Calculated properties

According to DFT-PBE, the (001) surface plane of Nb3N5 [#63] (15.5 Å film) has a mean nearest-neighbour (NN) spacing of 1.964 Å, a z_max − z_min of the slab's atomic positions of 14.26 Å and a minimum distance between any two atoms of 1.829 Å.